According to DFT (LDA), Pt substituting for Au in Nb3Au2 (I4/mmm) (1 in 10) has a density of states within about 0.4 eV of the Fermi level of 0.703 states/eV per atom. According to optPBE-vdW, Au on the Zn site (Au_Zn) in CaPtZnAl₂ (#107) (1-in-9 replacement) has a density of states within about 0.4 eV of the Fermi level of 0.485 states/eV per atom. At the DFT-r2SCAN level, a neutral W-on-Nb antisite in TiNbWRu (Pmmm) (32-atom cell) shows a density of states within about 0.4 eV of the Fermi level of 0.557 states/eV per atom. At the HISS level, a neutral Pd vacancy (9-fold site) in CaPd4Al6 (P-6m2) (33-atom cell) shows a density of states within about 0.4 eV of the Fermi level of 0.278 states/eV per atom. At the DFT-PBEsol level, Sn substituting for In in Ti2InN (P63/mmc) (1 in 8) shows a density of states within about 0.4 eV of the Fermi level of 0.533 states/eV per atom. According to DFT-r2SCAN, Sn substituting for Ge (site 7 of 7) in Ge7Si5C2 (R3m) (1 in 21) has a density of states within about 0.4 eV of the Fermi level of 0.075 states/eV per atom. At the r2SCAN+SOC level, the neutral H interstitial (Hᵢ) in Nb₂IrSi₂ (#12) (cell size N_atoms = 30) shows a density of states within about 0.4 eV of the Fermi level of 0.435 states/eV per atom. According to r2SCAN+rVV10, a neutral missing Cu atom (Va_Cu) in V₂PdCu (#123) (cell size N_atoms = 32) has a density of states within about 0.4 eV of the Fermi level of 0.965 states/eV per atom. According to DFT-HSE06, C substituting for N in Sc4Ge2N (I4/mmm) (1 in 5) has a density of states within about 0.4 eV of the Fermi level of 0.531 states/eV per atom. According to HSE12s, hcp elemental ruthenium (#194) has a density of states within about 0.4 eV of the Fermi level of 0.609 states/eV per atom. According to rev-vdW-DF2, Hf substituting for Zr (site 1 of 2) in Zr4TiC5 (C2/m) (1 in 12) has a density of states within about 0.4 eV of the Fermi level of 0.167 states/eV per atom. At the optB88-vdW level, a neutral H interstitial in Zn7Al (C2/m) (32-atom cell) (remark: doubtful) shows a density of states within about 0.4 eV of the Fermi level of 0.308 states/eV per atom. According to DFT-r2SCAN, a neutral missing Ba atom (v_Ba) in BaZn₂Bi₂ (#139) (cell size N_atoms = 25) has a density of states within about 0.4 eV of the Fermi level of 0.290 states/eV per atom. According to PBEsol+SOC, Ti on the Co site (Ti_Co) in C15 TaCo₂ (#227) (25% Ti doping) has a density of states within about 0.4 eV of the Fermi level of 1.175 states/eV per atom, a net spin moment of the cell of 0.001 μB and a largest spin moment on one atom of 0.000 μB. According to r2SCAN+SOC, a neutral missing Pd atom (v_Pd) (site 5 of 5) in MoPd₁₂Au₃ (#123) (cell size N_atoms = 32) has a density of states within about 0.4 eV of the Fermi level of 1.028 states/eV per atom. At the HSE12s level, Mg on the Al site (Mg_Al) in 211 MAX phase Ta₂AlC (1-in-8 replacement) shows a density of states within about 0.4 eV of the Fermi level of 0.262 states/eV per atom. According to vdW-DF2, B on the C site (B_C) (site 2 of 3) in Ti₄W₄C₅ (#160) (1-in-10 replacement) has a density of states within about 0.4 eV of the Fermi level of 0.523 states/eV per atom. At the DFT-HSE06 level, a neutral Pd vacancy (site 4 of 7) in Pd13Ag3 (Amm2) (32-atom cell) shows a density of states within about 0.4 eV of the Fermi level of 0.895 states/eV per atom. At the SOGGA level, a neutral missing Pt atom (v_Pt) (site 2 of 4) in Ca₂Pt₇CuP₃ (#119) (cell size N_atoms = 26) shows a density of states within about 0.4 eV of the Fermi level of 0.465 states/eV per atom. According to DFT-r2SCAN, Mg₂CoZn₃ (#166) has a density of states within about 0.4 eV of the Fermi level of 0.439 states/eV per atom. At the vdW-DF3-opt2 level, HfNi2Si3 (C2/m) shows a density of states within about 0.4 eV of the Fermi level of 0.352 states/eV per atom. According to DFT-HSE06, Pd3S (Cmcm) has a density of states within about 0.4 eV of the Fermi level of 0.297 states/eV per atom. According to DFT-r2SCAN, a neutral V vacancy (site 2 of 5) in V14MoIr (P4/mmm) (32-atom cell) has a density of states within about 0.4 eV of the Fermi level of 1.216 states/eV per atom. According to DFT-r2SCAN, a neutral missing In atom (v_In) (next to 6 As) in In₃As₂Sb (#164) (cell size N_atoms = 24) has a density of states within about 0.4 eV of the Fermi level of 0.469 states/eV per atom. According to r2SCAN+rVV10+SOC, a neutral Pd antisite on the Au site (Pd_Au) in Ba₂Pd₆AuB (#166) (cell size N_atoms = 40) has a density of states within about 0.4 eV of the Fermi level of 0.272 states/eV per atom. According to MVS, Fe2P-type Pd₂Ge has a density of states within about 0.4 eV of the Fermi level of 0.244 states/eV per atom. According to DFT-PBEsol, B on the N site (B_N) in Sr₄In₂N (#141) (1-in-4 replacement) (remark: doubtful: a missing or small moment may come from starting with too little spin, or none) has a density of states within about 0.4 eV of the Fermi level of 0.665 states/eV per atom. At the DFT-PBEsol level, a neutral Mn-on-Ge antisite in Mn3Ge (I4/mmm) (32-atom cell) shows a density of states within about 0.4 eV of the Fermi level of 0.807 states/eV per atom, a spin polarisation near the Fermi level of -25.92 %, a net spin moment of the cell of 8.035 μB and a largest spin moment on one atom of 2.646 μB. According to r2SCAN+SOC, NbTi₂SiC₄ (#6) (remark: doubtful: the cells may differ in a second way, such as a distortion that only some of them made, so their differences needn't come from the stated change) has a density of states within about 0.4 eV of the Fermi level of 0.361 states/eV per atom. At the DFT-r2SCAN level, a neutral Ge self-interstitial (Geᵢ) in La₂Ni₃GaGe₄ (#115) (cell size N_atoms = 30) shows a density of states within about 0.4 eV of the Fermi level of 0.370 states/eV per atom. According to v2-sregTM, a neutral Sn self-interstitial (Snᵢ) in MgRu₂Sn₂ (#127) (cell size N_atoms = 30) has a density of states within about 0.4 eV of the Fermi level of 0.455 states/eV per atom. According to DFT-PBEsol, Ba₄PdZn₃ (#25) has a density of states within about 0.4 eV of the Fermi level of 0.851 states/eV per atom.